Computed values

According to PET-OMat-S (machine-learned potential), Ag$_7$V$_5$ (C2/m) has a lowest optical phonon frequency at Γ (imaginary shown as negative) of 31.42 cm-1.
According to WC, SnMgLi$_2$Te$_4$ (I-4) has a lowest optical phonon frequency at Γ (imaginary shown as negative) of 36.87 cm-1.
According to PET-MAD-S 1.6+D3(BJ) (machine-learned potential), CdMgCs$_4$Si$_2$ (C2/m) has a lowest optical phonon frequency at Γ (imaginary shown as negative) of 45.03 cm-1.
At the MACE-MPA-0 (machine-learned potential) level, Mg4HgS2Te3 (Cm) shows a lowest optical phonon frequency at Γ (imaginary shown as negative) of 22.59 cm-1.